formula, symmetry, system, functional, remark, result
diamond-cubic Ge, Fd-3m, "B on Ge's site next to N on Ge's site, net spin 2 μB at charge -2 and 1 μB at charge -3", HSE06 + one-dimensional multiphonon theory, "one charge is never the lowest (negative U); the spin is unsure; a lower electronic state was found; it has rearranged away from the named sites; the pair isn't bound at some charges; from an extrapolated curve; such values missed their lab check badly, and real capture can be far faster", direct multiphonon capture cross-section at 300 K (electron capture at charge -2) 5.3e-16 cm²; direct multiphonon capture cross-section at 150 K (electron capture at charge -2) 2.7e-16 cm²; direct multiphonon capture cross-section at 450 K (electron capture at charge -2) 6.5e-16 cm²; direct multiphonon capture coefficient at 300 K (electron capture at charge -2) 1.3e-08 cm³/s; activation energy of the capture cross-section near 300 K (electron capture at charge -2) 0.02 eV
bare monoclinic-phase ZrO2 (-111) substrate, -, "Cl atom (bonded to Si; Cl-Si 2.21 Å) of intact adsorbed Si2Cl6, coverage 0.75 per nm²", r²SCAN ΔSCF on r²SCAN+rVV10 geometries, "not checked against measurements; at best metastable, as a reacted form is lower", core-level Cl 2p3/2 binding-energy shift (relative to Cl bonded to Si in gaseous Si2Cl6) -3.22 eV; initial-state part of the Cl 2p3/2 shift (relative to Cl bonded to Si in gaseous Si2Cl6) -1.83 eV; final-state (screening) part of the Cl 2p3/2 shift (relative to Cl bonded to Si in gaseous Si2Cl6) -1.39 eV
interstitial H near the interface of Al2O3 on 4H-SiC(0001), -, "0.4 Å into the amorphous Al2O3 from interface 2, the C face, (000-1), of 4H-SiC against Al2O3, bonded to 1 C at charge +1, bonded to 1 C at charge -1", r2SCAN meta-GGA, one site in one model; shallow levels aren't counted; includes a wider rearrangement of the stack, stable charge across the gap of 4H-SiC -1 e
amorphous oxide of Ga and Zn in the atomic ratio 1:5, -, "O atom (bonded to 1 Ga and 2 Zn; 2.73 Å from the defect) at an O vacancy (charge 0; the missing O was bonded to 4 Zn; nearest metals Zn at 1.5 Å, Zn at 1.5 Å, Zn at 1.9 Å, Zn at 2.4 Å and Zn at 3.4 Å)", r2SCAN meta-GGA, such values missed their lab check; a learned potential made the glass, quadrupole coupling C_Q of ¹⁷O 3.62 MHz; field-gradient asymmetry η 0.23
amorphous phase of In-Ga-Zn-O with 3:2:1 cation stoichiometry, -, "O atom (bonded to 3 In and 1 Ga at 1.95 to 2.56 Å), defect-free, quenched sample 5", HSE06 on r²SCAN geometries, such values missed their lab check; a learned potential made the glass, quadrupole coupling C_Q of ¹⁷O -2.15 MHz
ZrB2, P6/mmm, "Ga migration by the vacancy mechanism, on Zr's site, paired with a vacancy of Zr", r2SCAN meta-GGA, -, Bader charge of Ga (at the transition state) 0.49 e; magnetic moment of Ga (at the transition state) 0 μB; relaxation volume (at the transition state) 0.3 Å³; shortest Ga-B distance (at the transition state) 2.30 Å; shortest Ga-Zr distance (at the transition state) 2.66 Å
ordered Hf0.5Zr0.5O2, Pc, "Al_Zr-N_O complex, polar orthorhombic phase, Hf and Zr in alternate (001) planes, charge +3, at a 3-fold site of O, C1 symmetry, local vibrational mode: the highest of 2", PBEsol at r²SCAN's lattice, "its lab check passed, but had no case like this", harmonic wavenumber 1137 cm-1
oxidative-addition channel of the gas-phase Rh(acac)(CO) + H2S reaction leading to RhH(acac)(SH)(CO), -, acac: acetylacetonate, transition-state theory with Eckart tunneling on PBE0-D3(BJ)//ωB97X-D3(BJ), "the same calculation in ωB97M-V missed its lab check on rates; in ωB97M-V at 300 °C it's limited by collisions, so only an upper bound; overstated, as the saddle lies below the reactants; may be far slower at low pressure", "log10 of the rate constant in cm³ molecule⁻¹ s⁻¹ (100 °C, high-pressure limit) -9.4; log10 of the rate constant in cm³ molecule⁻¹ s⁻¹ (200 °C, high-pressure limit) -9.3; log10 of the rate constant in cm³ molecule⁻¹ s⁻¹ (300 °C, high-pressure limit) -9.3; log10 of the rate constant in cm³ molecule⁻¹ s⁻¹ (400 °C, high-pressure limit) -9.3"
"Si3≡C• dangling bond near the SiO2/4H-SiC polar-face interfaces, model 3", -, "0.8 Å into the 4H-SiC from interface 2, the C face, (000-1), of 4H-SiC against SiO2, total charge 0, reaction: C-H → bare C + H on a nearby anion", HISS, one path at one site in one model; the same calculation in HSE06 missed its lab check, forward barrier 3.12 eV
Mo1 S2, -, "S PKA, 2H polytype, bonded to 3 Mo, 150-atom cell at 0 K, at r2SCAN+rVV10's lattice, kicked along [-0.11 -0.89 1 -0.55], 104° from pointing at a bonded neighbour, on a line that passes 1.1 Å from the S atom 4.7 Å ahead, one trajectory after a recoil of 14.3 eV", r²SCAN molecular dynamics, -, kinetic energy of the struck atom (at 3.65 fs) 13.69 eV; kinetic energy of the struck atom (at 6.15 fs) 12.87 eV; kinetic energy of the struck atom (at 8.73 fs) 11.90 eV; kinetic energy of the struck atom (at 12.81 fs) 10.38 eV; kinetic energy of the struck atom (at 18.71 fs) 8.57 eV; kinetic energy of the struck atom (at 26.84 fs) 7.29 eV
La2O3 in the amorphous state, -, "reaction La-O + HBr → La-Br + H-O of one molecule with one La-O bond, at one 2.46 Å bond picked as typical, with the attacked La bonded to 7 O, and the leaving O to 4 La at angles of 104°, 106° and 135° to the bond, before the molecule comes", r²SCAN+rVV10, a learned potential made the glass, Bader charge of the attacked La 2.08 e; Bader charge of the leaving O -1.40 e
unmodified iridium (111), -, "ordered monolayer of the amine C6H7N (R-NH2 → RNH2*, R = phenyl)", BEEF-vdW on rev-vdW-DF2 geometries, "not checked against measurements; a thicker slab probably binds a little more strongly; a small difference, which magnifies errors; at one density or more, not every molecule is bonded to the surface", "reaction energy per added molecule (on going from 3.93 to 4.49 per nm², negative if favourable) -0.9 eV; reaction energy per added molecule (on going from 4.49 to 5.24 per nm², negative if favourable) -0.6 eV"